Simulation summary

polar orthorhombic Hf0.5Zr0.5O2 (space group 29) with cation-site Sr at 3.12% and compensating O vacancies on 1.56% of the O sublattice ((001) film at -1% biaxial strain, one quasi-random Zr16Hf15SrO63 cell, uniform polarization reversal with oxygen crossing the cation planes, through Pbcm) was studied in PBEsol (remark: not checked against measurements), where its activation barrier for ferroelectric switching equals 143.6 meV per formula unit, its total energy change on polarization reversal with the dopant configuration frozen equals 0.6 meV per formula unit and its Psp (half the switching charge along c) equals 64.5 μC cm⁻².